r2SCAN+rVV10 run on GePtTe (No. 198), neutral Te vacancy finished: change of the net moment by a vacancy = 0.00 μB
r2SCAN+rVV10 run on BaNd₂S₄ (No. 62), neutral S vacancy (remark: 4f moments left out) finished: change of the net moment by a vacancy = 0.87 μB
r2SCAN+rVV10 run on GeIn₂Te (No. 122), neutral Te vacancy finished: change of the net moment by a vacancy = 0.00 μB
r2SCAN+U run on O₆Si₂V (No. 15), neutral vanadium vacancy finished: change of the net moment by a vacancy = -5 μB
r2SCAN+rVV10 run on fluorite-type F₂Hg, neutral F vacancy finished: change of the net moment by a vacancy = 0.00 μB
r2SCAN run on AuLaO₃ (No. 57), neutral O vacancy finished: change of the net moment by a vacancy = 0.00 μB
r2SCAN run on Au₈Ga (No. 71), neutral Ga vacancy finished: change of the net moment by a vacancy = 0.00 μB
r2SCAN run on MnPt₅Si (No. 123), neutral Mn vacancy finished: change of the net moment by a vacancy = -4.88 μB
r2SCAN run on AlO₅SrTa (No. 15), neutral O vacancy finished: change of the net moment by a vacancy = 0.00 μB
r2SCAN run on Co₃Hf₂Ni₄ (No. 12), neutral Co vacancy finished: change of the net moment by a vacancy = 0.87 μB
r2SCAN run on GaSe₂Tl (No. 140), neutral Ga vacancy finished: change of the net moment by a vacancy = 0.00 μB
r2SCAN run on AgGaHg₂S₄ (No. 121), neutral Ag vacancy finished: change of the net moment by a vacancy = 0.00 μB
r2SCAN+rVV10 run on ordered CdTe₀.₈Se₀.₂ (No. 156), neutral Se vacancy finished: change of the net moment by a vacancy = 0.00 μB
r2SCAN+U run on HfO₄V (No. 13), neutral vanadium vacancy finished: change of the net moment by a vacancy = 1 μB
r2SCAN+rVV10 run on Ag₅Ca₂Zn₅ (No. 47), neutral Zn vacancy finished: change of the net moment by a vacancy = 0.00 μB
r2SCAN+rVV10 run on pyrite-type RhTe₂, neutral Te vacancy finished: change of the net moment by a vacancy = 0.00 μB
r2SCAN run on β-Ca₃N₂, neutral N vacancy (remark: unsure) finished: change of the net moment by a vacancy = 0.00 μB
HSE06 run on O₄PtSn (No. 109), neutral O vacancy finished: change of the net moment by a vacancy = 0.00 μB
r2SCAN run on AuBaSb (No. 194), neutral Au vacancy finished: change of the net moment by a vacancy = 0.00 μB
r2SCAN run on SrPd6Ga4 (P-6m2), neutral Ga vacancy finished: change of the net moment by a vacancy = 0.00 μB
r2SCAN run on scheelite-type NaTcO4 (I41/a), neutral O vacancy finished: change of the net moment by a vacancy = 0.00 μB
r2SCAN+rVV10 run on stibnite S₃Sb₂ (No. 62), neutral S vacancy finished: change of the net moment by a vacancy = 0.00 μB
r2SCAN run on Ag2BeSiS4 (Pc), neutral S vacancy finished: change of the net moment by a vacancy = 0.00 μB
r2SCAN run on ordered Hf₀.₅Zr₁.₅N (No. 164), neutral N vacancy finished: change of the net moment by a vacancy = -1.67 μB
r2SCAN run on AlCu₃S₄ (No. 121), neutral Cu vacancy finished: change of the net moment by a vacancy = 0.00 μB
r2SCAN run on clinopyroxene CaMgO₆Si₂, neutral O vacancy finished: change of the net moment by a vacancy = 0.00 μB
r2SCAN run on AgGe₂Na₅S₇ (No. 15), neutral S vacancy finished: change of the net moment by a vacancy = 0.00 μB
r2SCAN+rVV10 run on Pd₃Ta₃Te₁₄ (No. 11), neutral Te vacancy finished: change of the net moment by a vacancy = 0.00 μB
r2SCAN run on Sc3As2Se (Immm), neutral Se vacancy finished: change of the net moment by a vacancy = 0.00 μB
r2SCAN run on SmGd3Al4O12 (Pm), neutral Al vacancy (remark: 4f moments left out) finished: change of the net moment by a vacancy = -1 μB
r2SCAN+U run on BaFeTeO6 (P312), neutral Te vacancy finished: change of the net moment by a vacancy = 0.00 μB
r2SCAN+rVV10 run on AgBaSe₃Y (No. 63), neutral Ag vacancy finished: change of the net moment by a vacancy = 0.00 μB